We ran r2SCAN+U on NaMn4O5 in Cm and found that its volumetric mass density is 4.99 g/cm³.

We ran r2SCAN+rVV10 on CuGaSi2P4 in I-4 and found that its volumetric mass density is 3.56 g/cm³ and its cohesive energy per atom is 4.23 eV per atom.

We ran r2SCAN+rVV10 on monoclinic strontium manganese nitride (Sr$_{3}$Mn$_{2}$N$_{4}$) in C2, no. 5 and found that its volumetric mass density is 5.20 g/cm³, its cohesive energy per atom is 4.36 eV per atom and its total DOS at the Fermi energy is 0.088 per eV per atom.

We ran r2SCAN+U on monoclinic beryllium manganese oxide (Be$_{2}$MnO$_{3}$) in Cc, no. 9 and found that its volumetric mass density is 3.85 g/cm³ and its formation energy with respect to competing phases is 83 meV atom⁻¹.

When triclinic Hf$_{3}$TaO$_{7}$N in P1, no. 1 is calculated with r²SCAN, the volumetric mass density is 10.26 g/cm³, the formation energy with respect to competing phases is 43 meV atom⁻¹ and the cohesive energy per atom is 7.66 eV per atom.

We ran r²SCAN on CaMgPt2 in P63/mmc and found that its volumetric mass density is 9.69 g/cm³, its formation energy with respect to competing phases is 125 meV atom⁻¹, its cohesive energy per atom is 4.62 eV per atom and its total DOS at the Fermi energy is 0.30 per eV per atom.

We ran r²SCAN on orthorhombic lithium nickel nitride (Li$_{6}$Ni$_{2}$N$_{3}$) in Amm2, no. 38 and found that its volumetric mass density is 2.71 g/cm³, its formation energy with respect to competing phases is 32 meV atom⁻¹, its cohesive energy per atom is 3.40 eV per atom and its total DOS at the Fermi energy is 0.28 per eV per atom.

When orthorhombic chromium aluminum germanide (CrAlGe) in Fdd2, no. 43 is calculated with PBE, the volumetric mass density is 6.03 g/cm³, the formation energy with respect to competing phases is 5 meV atom⁻¹, the cohesive energy per atom is 3.86 eV per atom and the total DOS at the Fermi energy is 0.34 per eV per atom.

When orthorhombic potassium silver vanadium sulfide (K$_{2}$AgVS$_{4}$) in Fddd, no. 70 (spin-unpolarized) is calculated with r2SCAN+rVV10, the volumetric mass density is 2.99 g/cm³ and the cohesive energy per atom is 3.89 eV per atom.

When rhombohedral zinc gallium zirconium nitride (Zn$_{2}$GaZr$_{2}$N$_{5}$) in R3m, no. 160 is calculated with r2SCAN+rVV10, the volumetric mass density is 6.25 g/cm³, the formation energy with respect to competing phases is 10 meV atom⁻¹ and the cohesive energy per atom is 5.31 eV per atom.

When trigonal Ta$_{2}$CSb$_{2}$ in P-3m1, no. 164 (spin-unpolarized) is calculated with r2SCAN+rVV10, the volumetric mass density is 10.74 g/cm³, the cohesive energy per atom is 6.34 eV per atom and the total DOS at the Fermi energy is 0.416 per eV per atom.

When triclinic calcium nickel oxide (Ca$_{2}$Ni$_{5}$O$_{12}$) in P-1, no. 2 is calculated with r2SCAN+U, the volumetric mass density is 4.40 g/cm³.

We ran r²SCAN on monoclinic MgSbO$_{3}$(OH) in Pm, no. 6 and found that its volumetric mass density is 5.11 g/cm³, its formation energy with respect to competing phases is 32 meV atom⁻¹ and its cohesive energy per atom is 4.46 eV per atom.

We ran PBEsol on orthorhombic Cu$_{4}$AsTe$_{3}$ in Cmm2, no. 35 and found that its volumetric mass density is 7.20 g/cm³ and its total DOS at the Fermi energy is 0.36 per eV per atom.

When Mo2O3 in Ia-3 is calculated with r2SCAN+U, the volumetric mass density is 6.41 g/cm³ and the formation energy with respect to competing phases is 86 meV atom⁻¹.

When Fe4Mo2O13 in R-3 is calculated with r²SCAN, the volumetric mass density is 4.20 g/cm³, the formation energy with respect to competing phases is 61 meV atom⁻¹, the cohesive energy per atom is 5.22 eV per atom and the total DOS at the Fermi energy is 0.10 per eV per atom.

We ran r²SCAN on hexagonal Lu$_{2}$Os$_{3}$Al intermetallic in P6$_{3}$/mmc, no. 194 and found that its volumetric mass density is 15.10 g/cm³, its formation energy with respect to competing phases is -7 meV atom⁻¹, its cohesive energy per atom is 6.58 eV per atom and its total DOS at the Fermi energy is 0.93 per eV per atom.

When hexagonal Rh$_{3}$Sn intermetallic in P6$_{3}$/mmc, no. 194 is calculated with PBE, the volumetric mass density is 11.44 g/cm³, the cohesive energy per atom is 5.33 eV per atom and the total DOS at the Fermi energy is 0.85 per eV per atom.

When tetragonal barium chromium antimonide (BaCrSb) in P4/nmm, no. 129 is calculated with r2SCAN+rVV10, the volumetric mass density is 5.73 g/cm³, the formation energy with respect to competing phases is 110 meV atom⁻¹, the cohesive energy per atom is 3.63 eV per atom and the total DOS at the Fermi energy is 0.04 per eV per atom.

We ran r²SCAN on orthorhombic CsUO$_{3}$I in Cmcm, no. 63 and found that its volumetric mass density is 5.62 g/cm³, its formation energy with respect to competing phases is -19 meV atom⁻¹ and its cohesive energy per atom is 5.41 eV per atom.

We ran r²SCAN on rhombohedral potassium chromium fluoride (KCrF$_{6}$) in R-3, no. 148 and found that its volumetric mass density is 3.10 g/cm³, its formation energy with respect to competing phases is -59 meV atom⁻¹ and its cohesive energy per atom is 3.90 eV per atom.

When orthorhombic RbOH·3H$_{2}$O in Amm2, no. 38 is calculated with r2SCAN+rVV10, the volumetric mass density is 2.24 g/cm³, the formation energy with respect to competing phases is 37 meV atom⁻¹ and the cohesive energy per atom is 3.55 eV per atom.

We ran PBE on rhombohedral Si$_{2}$C$_{2}$O in R-3m, no. 166 and found that its volumetric mass density is 3.10 g/cm³, its formation energy with respect to competing phases is 225 meV atom⁻¹ and its cohesive energy per atom is 6.33 eV per atom.

We ran r²SCAN on MnRuP in Pnma and found that its volumetric mass density is 7.67 g/cm³, its formation energy with respect to competing phases is -162 meV atom⁻¹, its cohesive energy per atom is 4.98 eV per atom and its total DOS at the Fermi energy is 0.05 per eV per atom.